First-principles data

delta′-dititanium nitride(101) slab, 11.2 Å film by HISS => calculated electronic band gap 0.0 eV
CsCuF3(100) slab (I4/mcm), 9.7 Å film by hybrid DFT (HSE06) => calculated electronic band gap 0.0 eV
In2S4Se (C2/m) by HSE06+D3(BJ) => calculated electronic band gap 1.8 eV
YCuPb, (10-10) film, about 8 Å thick, with Ni for the outermost Cu by DFT (r2SCAN) => calculated electronic band gap 0.0 eV